Simulation summary

compound	case	functional	remark	net Al growth per cycle (200 °C) [atoms/nm²]	net Ni growth per cycle (200 °C) [atoms/nm²]	net Al growth per cycle (300 °C) [atoms/nm²]	net Ni growth per cycle (300 °C) [atoms/nm²]
thermal ALD process for Ni$_{2}$Al$_{3}$ with Ni(CO)$_{4}$ as the first precursor and Al(C$_{2}$H$_{5}$)$_{3}$ as the second reactant on Al-terminated Ni$_{2}$Al$_{3}$(10$\bar{1}$1)	doses: 10 Pa for 2 s then 100 Pa for 10 s, with 5 s purges	a mean-field microkinetic model on RPBE//rev-vdW-DF2 (worse than guessing on published processes)	this model missed its lab check; growth from the precursor alone may be false; the model has no sink for the precursor's carbon, so any that stays limits growth; the cycles deposit an excess of the co-reactant's metal, with solid Al4C3 favoured; the co-reactant alone keeps depositing its own metal; not yet steady	6.0	0.00	39	0.00